First-principles data

[r2SCAN] YInWO6 [P4_2nm, #102]: peak electromechanical coupling k² of the shear thickness mode = 0.6 %, maximum e31,f of a clamped film = 0.50 C/m2, maximum energy harvesting figure of merit = 1.3 GPa